DFT results

Within AM05, chalcopyrite CuGaTe2 (I-42d) is found to have a volume of 28 Å^3/atom.

Within HSE, InGa3PAs3 (Pmm2) is found to have a volume of 24 Å^3/atom.